Computed values

crystal	symmetry	case	theory	remark	result
TiN	Fm-3m	ruthenium on the titanium sublattice at the γ_us configuration for (110) slip by 1/2[1-10]	r2SCAN	-	ruthenium Bader net charge at the nearest site to the fault plane 0.59 e; nearest-neighbour distance of Ru at the site closest to the fault plane 2.066 angstrom; Bader charge of Ru far from the fault 0.99 e; distance between Ru and its closest neighboring atom, far from the fault 2.149 angstrom; V_rel (far from the fault) 0.7 Å³
Ru(0001)-(2×2) with 0.25 ML of O in hcp sites	-	surface Ru atom (bonded to O and 9 Ru, and to C of the adsorbate; 1.0 Å below the adsorbate-free surface's top heavy atom) beside intact adsorbed AlMe3, adsorbate coverage of 0.99 per nm²	r²SCAN on r²SCAN+rVV10 geometries	partly dissociated, with a bond stretched by over 18%; at best metastable, as a reacted form is lower	Bader atomic charge q(Ru) in the electronic ground state 0.18 e; Bader charge of Ru with the core hole (hole charge included) -0.12 e
bare RuAl(110)	-	surface Ru atom (bonded to 6 Al and 4 Ru, and to Br of the adsorbate; 0.1 Å above the adsorbate-free surface's top heavy atom; one of 2 alike) beside intact adsorbed SiBr4, coverage 1.00 per nm²	r²SCAN on r²SCAN+rVV10 geometries	at best metastable, as a reacted form is lower	Bader atomic charge q(Ru) in the electronic ground state -1.68 e; Bader charge of Ru with the core hole (hole charge included) -1.51 e
Al	Fm-3m	Ru on Al's site at the coherent twin boundary on (111)	r²SCAN (VASP)	-	ruthenium Bader net charge at the nearest site to the fault plane -3.4 e; closest ruthenium–aluminum contact at the position nearest the plane of the fault 2.742 angstrom; distance of the Ru atom from its nominal position when occupying the site nearest the fault plane 0.00 angstrom; Bader charge of Ru far from the fault -3.4 e; shortest nearest-neighbour distance d(Ru–Al) at a site remote from the fault 2.740 angstrom; distance of the Ru atom from its ideal site in the bulk-like region far from the fault 0.00 angstrom
one Ru atom on free-standing pristine graphene, at 4% biaxial tension	-	where it lands	r²SCAN+rVV10	-	Q_B(Ru) 0.52 e; Hirshfeld magnetic moment of Ru 1.72 Bohr magnetons; net magnetic moment (spin) 2 Bohr magnetons; minimum Ru–C separation 2.24 angstrom
Ru interstitial in a-La2Si2O7	-	charge state 0, averaged over cells	r2SCAN	a learned potential made the glass	QTAIM charge of Ru at the start of migration 0.20 e; N↑ − N↓ in the initial state of migration 1 Bohr magnetons; distance from Ru to its nearest atom at the start of migration 2.02 angstrom; E_strain of the glass (initial state of migration) 0.84 eV
Ru interstitial in a-Hf41Si11N48	-	relaxation started from the biggest holes in the network, averaged over sites	r2SCAN	a learned potential made the glass	Bader charge of Ru at the saddle point of the lowest-barrier hop -0.80 e; Ru Bader volume in the transition state for the lowest-barrier migration hop 21.0 Å³; magnetic moment of Ru at the saddle point of the jump with the lowest migration barrier 0.1 Bohr magnetons; shortest interatomic distance to Ru at the saddle point of the minimum-barrier jump 2.19 angstrom
interstitial Ru in organosilicate glass (SiCOH) with a CH3/Si ratio of 2/3	-	charge state 0, averaged over cells	r2SCAN	the glass is a bond-switching model	QTAIM charge of Ru at the start of migration 0.23 e; N↑ − N↓ in the initial state of migration 0 Bohr magnetons; distance from Ru to its nearest atom at the start of migration 1.54 angstrom; E_strain of the glass (initial state of migration) 7.72 eV